DFT results

At the DFT-PBEsol level, SiO2 (C2/c) shows a computed Eg of 5.65 eV. In the lab, SiO2 (amorphous, fused silica) shows a band gap of 9.0 eV (298 K).
At the rev-vdW-DF2 level, Zr₃Si₃C₄Ge₂ (No. 156) shows a computed Eg of 0.00 eV.